aluminum nitride, Sc-for-Al substitution neighboring a Hf-for-Al substitution, charge +1, atom: Hf with 4 N at 2.01 to 2.04 Å, part of the defect
functional: DFT-r2SCAN
ground-state q_Bader(Hf): 2.22 e

magnesium oxide, N-for-O substitution, charge +4, Cs symmetry, local vibrational mode: the 3rd highest of 4, mainly a stretch of Mg-N
functional: DFT-r2SCAN
remark: its lab check passed, but had no case like this; may lie within the host's longitudinal optical band
harmonic ¹⁴N → ¹⁵N isotope shift for the defect N atom: -1.7 cm-1

amorphous GaZnO_x (Ga/Zn = 1/1), O atom (bonded to 1 Ga and 2 Zn; to 2 Ga and 1 Zn without the defect; 3.01 Å from the defect) at interstitial H (charge -1; as a hydroxyl; nearest metals Zn at 2.4 Å, Zn at 2.4 Å, Zn at 2.5 Å, Zn at 2.6 Å and Ga at 2.7 Å)
functional: DFT-r2SCAN
remark: such values missed their lab check; a learned potential made the glass; metals trap two of the electrons; includes a lasting rearrangement of the glass
oxygen-17 quadrupolar coupling C_Q: -3.06 MHz
quadrupolar asymmetry parameter ηQ: 0.55

amorphous In-Ga-Zn-O (In:Ga:Zn = 4:2:3), Zn atom (with a share of the trapped electrons; neighbours O at 1.93, 2.00 and 2.08 Å; nearest metal In at 2.52 Å; 1.8 Å from the defect) at an O vacancy with one H 2.7 Å away (charge -1; as H on metal; the missing O was bonded to 1 In, 1 Ga and 1 Zn; the metals nearest to the vacant site are Zn at 1.8 Å, In at 1.8 Å, In at 2.8 Å, In at 2.9 Å and Ga at 3.1 Å)
functional: DFT-r2SCAN
remark: such values missed their lab check; a learned potential made the glass; metals trap two of the electrons, and in HSE06 such forms are almost never as stable as charge +1
⁶⁷Zn quadrupolar coupling constant C_Q: 15.9 MHz
quadrupolar asymmetry parameter ηQ: 0.49